PBEsol run on ScIn3O6 (space group R3), +1.6% biaxial strain in the (0001) plane finished: theoretical Eg (direct) = 1.952 eV
HSE06@PBE run on InAlO3 (space group R3c), +1% uniaxial strain along [1-100] finished: theoretical Eg (direct) = 4.037 eV
PBE0@PBE run on BiSbSe2Te, 2D sheet, biaxial in-plane strain ε = +1% finished: theoretical Eg (direct) = 2.184 eV
LDA (VWN) run on Mo2SeTe3 (space group P3m1) finished: theoretical Eg (direct) = 0.845 eV
HSE06@PBE run on trigonal ordered AlTe0.25Se0.5S0.25 (space group P3m1, trigonal) finished: theoretical Eg (direct) = 2.054 eV
PBE0@PBE run on CaMg2Sb2 (space group P-3m1) finished: theoretical Eg (direct) = 2.606 eV
optB86b-vdW run on tetragonal PbCaTi2O6 (space group P4/mmm, tetragonal), P = 4.5 GPa finished: theoretical Eg (direct) = 2.076 eV
r²SCAN run on Lu2YSc3O9 (space group P3m1), -1.5% biaxial strain in the (0001) plane finished: theoretical Eg (direct) = 4.439 eV
LDA run on SnPtS4, 2D sheet, biaxial in-plane strain ε = +2% finished: theoretical Eg (direct) = 1.619 eV
PBE0 run on LaSc3N4 (space group Cmmm) finished: theoretical Eg (direct) = 1.534 eV
HSE06 run on gamma-cuprous bromide, under biaxial strain of +1% in the (001) plane finished: theoretical Eg (direct) = 1.275 eV; vs observed: unstrained CuBr (zinc blende, F-43m): band gap = 3.05 eV (298 K)
HSE06@PBE run on trigonal Ga6P5As (space group P3m1, trigonal), under biaxial strain of -1% in the (0001) plane finished: theoretical Eg (direct) = 1.827 eV
HSE03 run on CdI2-type hafnium disulphide finished: theoretical Eg (direct) = 2.490 eV
PBE0@PBE run on monoclinic CSiO4 (space group P21, monoclinic) finished: theoretical Eg (direct) = 9.233 eV
PBE run on rhombohedral barium titanium oxide finished: theoretical Eg (direct) = 2.737 eV; vs observed: BaTiO3 (tetragonal, P4mm): smallest direct gap = 3.13 eV (single crystal, 298 K, from k^2 extrapolation, optical absorption edge)
HSE06@PBE run on monoclinic ordered Hf0.5Zr0.5Br4 (space group P2, monoclinic), same cell size and shape as HfZrCl8 finished: theoretical Eg (direct) = 3.812 eV